First-principles data

Formula; Space group; System; Method; Remark; Defect formation enthalpy ΔHf [eV]
monoclinic GaAl₂BAs₄; Pm; v_As⁰ (site 2 of 4), 32-atom cell, chemical potentials of the pure elements; r2SCAN meta-GGA; -; 3.7
trigonal In₂GaTe₂Se; P3m1; Te_Ga⁰, 24-atom cell, chemical potentials of the pure elements; DFT (PBEsol); -; 0.8
SnGeO4; I41md; neutral O vacancy (next to 1 Ge and 2 Sn), 36-atom cell, from the pure elements; DFT (PBE); -; 3.7
half-Heusler TiPtSn; -; Ti_Pt⁰, 24-atom cell, chemical potentials of the pure elements; MACE-MPA-0+D3(BJ) (machine-learned potential); -; 3.9
tetragonal Mg₃CdCu₈; P-4m2; v_Mg⁰ (next to 12 Cu and 4 Mg), 24-atom cell, chemical potentials of the pure elements; DFT-LDA; doubtful: it includes the strain energy of another functional's geometry; 1.8
hexagonal HgZnTe₂; P6₃mc; v_Zn⁰, 32-atom cell, chemical potentials of the pure elements; r2SCAN meta-GGA; doubtful; 2.1
orthorhombic TiGeO₄; Cmmm; v_Ti⁰, 24-atom cell, chemical potentials of the pure elements; DFT-LDA; doubtful: it includes the strain energy of another functional's geometry; 15.6
chalcopyrite copper gallium diselenide; I-42d; v_Cu⁰, 32-atom cell, chemical potentials of the pure elements; MACE-MPA-0 (machine-learned potential); -; 0.2